Simulation summary

compound  symmetry  theory  field gradient Vzz (Ni) [×10²¹ V/m²]  field gradient's asymmetry (Ni)  quadrupole coupling size (Ni) [MHz]  highest NQR line (Ni) [MHz]
NiCm6Si2S14  P3  DFT-r2SCAN  0.72  0.00  2.83  1.41